Formula	Symmetry	System	Functional	Result
Ru2PtAg	P3m1	+1.5% biaxial strain in the (0001) plane	DFT-r2SCAN	density of states within about 0.4 eV of the Fermi energy 0.688 states/eV per atom; avg. in-plane stress (+ = tension) 6.819 GPa
Ni4S5F3	Imm2	-	DFT-PBE	density of states within about 0.4 eV of the Fermi energy 0.431 states/eV per atom; near-E_F spin polarization -44.60 %; max. atomic spin moment m_s 1.194 Bohr magnetons
AuGaSTe	No. 39	-	DFT-PBEsol	density of states within about 0.4 eV of the Fermi energy 0.130 states/eV per atom
In4Al2N5P	Cm	+2.4% biaxial strain in the (001) plane	r²SCAN+rVV10	density of states within about 0.4 eV of the Fermi energy 0.050 states/eV per atom
titanium tungsten niobium oxide (TiW₂NbO₈)	No. 47	-	DFT-r2SCAN	density of states within about 0.4 eV of the Fermi energy 0.475 states/eV per atom
CrNbO4	Cmmm	spins ferromagnetic	DFT-PBE	density of states within about 0.4 eV of the Fermi energy 0.175 states/eV per atom; near-E_F spin polarization 79.89 %
cobalt (Co)	No. 225	spin polarisation off	PW91	density of states within about 0.4 eV of the Fermi energy 2.299 states/eV per atom
Rh	Fm-3m	-	DFT-PBE	density of states within about 0.4 eV of the Fermi energy 1.456 states/eV per atom